SrAg3Ga9 (P-1), neutral Ga vacancy (site 4 of 5), 26-atom cell
functional: hybrid DFT (HSE06)
remark: doubtful: a label or description may not fit the structure that was computed
electronic density of states near the Fermi level (within about 0.4 eV): 0.279 states/eV per atom

Ta2WMoS8 (P3m1), Cl substituting for S (site 6 of 8), 1 in 32
functional: v2-sregTM
remark: doubtful: the cells may differ in a second way, such as a distortion that only some of them made, so their differences needn't come from the stated change
electronic density of states near the Fermi level (within about 0.4 eV): 0.365 states/eV per atom